Q: What does r2SCAN+rVV10 give for orthorhombic arsenic dioxide (space group Pnma)?
A: The density ρ is 4.43 g/cm3, the formation energy with respect to competing phases is -3 meV/atom and the atomisation energy per atom is 4.17 eV atom⁻¹.